{"formula": "α-cristobalite SiO₂(101) with a single-silanol density of 4.9 nm⁻²", "case": "band of the Si-O stretch of OH bonded to Si (mixed with the bend of OH bonded to Si; motion of the slab's own bonds; the lower in wavenumber of 2 such; 2 modes per cell) at the reacting site before the step O-SiMe3* + AlMe2(OiPr) → O-AlMe(OiPr)* + SiMe4 (earlier: SiMe3(NMe2) binds at O-H and loses NMe2 as HNMe2), cell area 1.6 nm²", "xc": "rev-vdW-DF2", "mean bond length ⟨r⟩ of the stretching bonds [Å]": 1.644}